monoclinic Pd2IrSe6 (C2/m) by r2SCAN+rVV10 -> ω_p 3.51 eV, root-mean-square Fermi velocity 6.27 ×10⁵ m/s, λ × ρ_0 26.5 ×10⁻¹⁶ Ω m², smallest principal plasma frequency 2.77 eV, largest intraband plasma frequency 3.88 eV, resistivity–mean free path product along the best axis 21.5 ×10⁻¹⁶ Ω m²
cubic Sc3CBi (Pm-3m) by r²SCAN -> DOS at E_F with SOC 0.63 per eV per atom